[r²SCAN] Zn4Zr5 (space group #193): net spin moment = 0.0 μB/atom
[r²SCAN+rVV10 shifted to the HSE06 gap] Ba2ZnNpS5 (space group Cmc21): refractive index extrapolated to infinite wavelength = 2.30, high-frequency dielectric constant = 5.27, n(589 nm) = 2.41, long-wavelength refractive-index anisotropy = 0.113, birefringence Δn at 589 nm = 0.154, direct absorption onset at α = 1 μm⁻¹ = 2.72 eV
[r²SCAN] In6IrMg12 (space group #148): mean atomic volume = 22 Å3/atom
[r²SCAN] GaMg5 (space group #38): shear modulus μ = 16.4 GPa, E = 43.6 GPa, Poisson ratio = 0.33, ρ = 2.50 g/cm3, bulk modulus of elasticity = 43.3 GPa, universal anisotropy factor AU = 0.84